Computed values

compound; functional; remark; reaction enthalpy at 298 K [kJ/mol]
gas-phase reaction Zr(N(CH3)2)4 → Zr(N(CH3)2)3(CH3N) + CH3; RPBE//PBE0-D3(BJ); not checked against measurements; 280.3
gas-phase reaction Ti(nPr)(OMe)3 → TiH(OMe)3 + propene; ωB97M(2)//PBE0-D3(BJ); not checked against measurements; 113.4